First-principles data

PaBrCl4 (Pnnm) was studied in r2SCAN+rVV10, where its electrons per atom (filled shells, Pa 6d) equals 2.5, its electrons per atom (filled shells, Pa 5f) equals 1.6, its band centre from the valence band top (filled shells, Pa 5f) equals -0.96 eV, its electrons per atom (filled shells, Br 4p) equals 5.2, its band centre from the valence band top (filled shells, Br 4p) equals -1.31 eV and its electrons per atom (filled shells, Cl 3p) equals 5.1.
Zr5SiBi3 (P63/mcm) was studied in DFT-r2SCAN, where its electrons per atom (filled shells, Zr 4d) equals 3.3, its band centre from the Fermi level (filled shells, Zr 4d) equals -2.32 eV, its electrons per atom (filled shells, Si 3p) equals 2.9, its band centre from the Fermi level (filled shells, Si 3p) equals -3.35 eV, its electrons per atom (filled shells, Bi 6s) equals 1.6 and its band centre from the Fermi level (filled shells, Bi 6s) equals -12.08 eV.
Within DFT-r2SCAN, Sr3SnGe3 (Cmcm) is found to have an electrons per atom (filled shells, Ge 4p) of 3.4 and a band centre from the Fermi level (filled shells, Ge 4p) of -2.21 eV.
La3CoIn (Pm-3m) was studied in DFT-r2SCAN, where its electrons per atom (filled shells, In 5s) equals 1.3, its band centre from the Fermi level (filled shells, In 5s) equals -4.84 eV, its electrons per atom (filled shells, In 5p) equals 2.4 and its band centre from the Fermi level (filled shells, In 5p) equals -0.81 eV.
Pd3SbAs (C2/m) was studied in DFT-r2SCAN, where its electrons per atom (filled shells, As 4s) equals 1.7, its band centre from the Fermi level (filled shells, As 4s) equals -11.68 eV, its electrons per atom (filled shells, As 4p) equals 3.4 and its band centre from the Fermi level (filled shells, As 4p) equals -4.38 eV.
TlHSO4 (P21/m) was studied in DFT-r2SCAN, where its electrons per atom (filled shells, S 3p) equals 1.3, its band centre from the valence band top (filled shells, S 3p) equals -6.15 eV, its electrons per atom (filled shells, O 2p) equals 4.8 and its band centre from the valence band top (filled shells, O 2p) equals -2.93 eV.
Sm2Pd2In (P4/mbm) was studied in DFT-r2SCAN, where its electrons per atom (filled shells, Sm 5d) equals 2.1, its band centre from the Fermi level (filled shells, Sm 5d) equals -2.38 eV, its electrons per atom (filled shells, Pd 4d) equals 9.3, its band centre from the Fermi level (filled shells, Pd 4d) equals -3.35 eV, its electrons per atom (filled shells, In 5s) equals 1.2 and its band centre from the Fermi level (filled shells, In 5s) equals -5.61 eV.
Within DFT-r2SCAN, Y2Pt3Ga5 (Cmc21) is found to have an electrons per atom (filled shells, Y 4d) of 2.1, a band centre from the Fermi level (filled shells, Y 4d) of -2.87 eV, an electrons per atom (filled shells, Pt 5d) of 8.9, a band centre from the Fermi level (filled shells, Pt 5d) of -3.77 eV, an electrons per atom (filled shells, Ga 4s) of 1.1 and a band centre from the Fermi level (filled shells, Ga 4s) of -6.75 eV.
Within r2SCAN+U, copper ultraphosphate (P-1) is found to have an electrons per atom (filled shells, Cu 3d) of 9.1, a band centre from the valence band top (filled shells, Cu 3d) of -2.64 eV, an electrons per atom (filled shells, P 3p) of 1.1, a band centre from the valence band top (filled shells, P 3p) of -6.24 eV, an electrons per atom (filled shells, O 2p) of 4.9 and a band centre from the valence band top (filled shells, O 2p) of -3.40 eV.
Within DFT-r2SCAN, Cu3(P2O7)2 (P-1) is found to have an electrons per atom (filled shells, Cu 3d) of 9.1, a band centre from the valence band top (filled shells, Cu 3d) of -2.48 eV, an electrons per atom (filled shells, P 3p) of 1.1, a band centre from the valence band top (filled shells, P 3p) of -5.81 eV, an electrons per atom (filled shells, O 2p) of 5.0 and a band centre from the valence band top (filled shells, O 2p) of -3.48 eV.
Within DFT-r2SCAN, BaSr4Au2 (P21/m) is found to have an electrons per atom (filled shells, Ba 5p) of 6.0, a band centre from the Fermi level (filled shells, Ba 5p) of -14.75 eV, an electrons per atom (filled shells, Au 5d) of 9.9 and a band centre from the Fermi level (filled shells, Au 5d) of -4.75 eV.
Bi2MgMnS4Cl2 (C2/m) was studied in DFT-r2SCAN, where its electrons per atom (filled shells, Bi 6s) equals 1.9, its band centre from the valence band top (filled shells, Bi 6s) equals -10.61 eV, its electrons per atom (filled shells, Bi 6p) equals 2.2, its electrons per atom (filled shells, Mn 3d) equals 5.3, its band centre from the valence band top (filled shells, Mn 3d) equals -2.76 eV and its electrons per atom (filled shells, S 3p) equals 4.8.